{"formula": "Si3GeS6Se2", "sg": "P1", "xc": "r²SCAN+D3(BJ)", "harmonic mean of the directional hole effective masses [m_e]": 1.657, "maximum zone-centre phonon frequency ω_max of the modelled cell [cm-1]": 595.3, "mixing enthalpy with respect to Cm Si2S3Se and Cm Ge2S3Se [meV per atom]": 2.919}
{"formula": "SnHgS2", "sg": "R3m", "xc": "PBEsol", "harmonic mean of the directional hole effective masses [m_e]": 0.678, "Voigt–Reuss–Hill shear modulus [GPa]": 13.48, "Hill Young's modulus EH [GPa]": 36.58, "Hill-averaged Poisson ratio": 0.357, "polycrystalline P-wave velocity [km/s]": 3.115}
{"formula": "MgK2ZnH4F2", "sg": "I4/mmm", "xc": "r2SCAN", "harmonic mean of the directional hole effective masses [m_e]": 0.555, "maximum zone-centre phonon frequency ω_max of the modelled cell [cm-1]": 1500}
{"formula": "Li2HfBr2I4", "sg": "C2/m", "xc": "PBEsol", "remark": "doubtful", "harmonic mean of the directional hole effective masses [m_e]": 1.505}
{"formula": "Cs2HgPo2", "sg": "C2/m", "xc": "LDA (VWN)", "harmonic mean of the directional hole effective masses [m_e]": 0.499}
{"formula": "HgTlAs3O6", "sg": "R3", "xc": "r2SCAN", "harmonic mean of the directional hole effective masses [m_e]": 1.350}
{"formula": "Cu2HgSiSeS3", "sg": "Cm", "xc": "HSE06", "harmonic mean of the directional hole effective masses [m_e]": 0.424, "mixing enthalpy with respect to I-42m Cu2HgSiS4 and I-42m Cu2HgSiSe4 [meV per atom]": 3.897}
{"formula": "Sn2PbO6", "sg": "Cm", "xc": "WC", "remark": "doubtful", "harmonic mean of the directional hole effective masses [m_e]": 1.909}
{"formula": "SnSi3O8", "sg": "Pmmm", "xc": "PBEsol", "harmonic mean of the directional hole effective masses [m_e]": 1.363, "Voigt–Reuss–Hill shear modulus [GPa]": 153.7, "Hill Young's modulus EH [GPa]": 384.8, "Hill-averaged Poisson ratio": 0.252, "polycrystalline P-wave velocity [km/s]": 9.524}
{"formula": "Ca2ZrMnO6", "sg": "Fm-3m", "xc": "vdW-DF", "remark": "not the ground state", "harmonic mean of the directional hole effective masses [m_e]": 2.622, "maximum local spin moment [Bohr magnetons]": 2.635}
{"formula": "Ca4Cl3FAt4", "sg": "I-42m", "xc": "r²SCAN+D3(BJ)", "harmonic mean of the directional hole effective masses [m_e]": 1.834, "maximum zone-centre phonon frequency ω_max of the modelled cell [cm-1]": 293.1}
{"formula": "AgGaSiSe4", "sg": "I-4", "xc": "r2SCAN", "harmonic mean of the directional hole effective masses [m_e]": 0.877}
{"formula": "PbAl2HfSe6", "sg": "R-3", "xc": "HSE06", "remark": "doubtful", "harmonic mean of the directional hole effective masses [m_e]": 0.365}
{"formula": "MgAl2B2O7", "sg": "R32", "xc": "SCAN", "remark": "doubtful", "harmonic mean of the directional hole effective masses [m_e]": 3.703}
{"formula": "CuAg2C3N3S3", "sg": "Cm", "xc": "HSE03", "harmonic mean of the directional hole effective masses [m_e]": 0.762, "Voigt–Reuss–Hill shear modulus [GPa]": 8.45, "Hill Young's modulus EH [GPa]": 23.09, "maximum zone-centre phonon frequency ω_max of the modelled cell [cm-1]": 2262, "mixing enthalpy with respect to R3m CuCNS and R3m AgCNS [meV per atom]": 3.065, "Hill-averaged Poisson ratio": 0.367}
{"formula": "GeHfO3", "sg": "P2_1/m", "xc": "mBEEF", "remark": "doubtful", "harmonic mean of the directional hole effective masses [m_e]": 2.200}
{"formula": "Pb2MgS3", "sg": "P-3m1", "xc": "LDA", "harmonic mean of the directional hole effective masses [m_e]": 0.204}
{"formula": "LuInP2O8", "sg": "I-4m2", "xc": "HLE16", "remark": "doubtful", "harmonic mean of the directional hole effective masses [m_e]": 3.533}
{"formula": "K2AuI", "sg": "Fm-3m", "xc": "rSCAN", "harmonic mean of the directional hole effective masses [m_e]": 0.605}
{"formula": "MgAgAsO4", "sg": "Cmcm", "xc": "N12", "remark": "doubtful", "harmonic mean of the directional hole effective masses [m_e]": 2.464}
{"formula": "Al2TeSeAt2", "sg": "P-1", "xc": "r²SCAN+D3(BJ)", "remark": "doubtful", "harmonic mean of the directional hole effective masses [m_e]": 0.609}
{"formula": "Rb2YScSe4", "sg": "P2/m", "xc": "MS2", "harmonic mean of the directional hole effective masses [m_e]": 0.462}
{"formula": "Cs2Li2SnO4", "sg": "C2/m", "xc": "r2SCAN", "harmonic mean of the directional hole effective masses [m_e]": 1.874}
{"formula": "BaAl2Te4", "sg": "Cccm", "xc": "r2SCAN", "remark": "doubtful", "harmonic mean of the directional hole effective masses [m_e]": 0.645}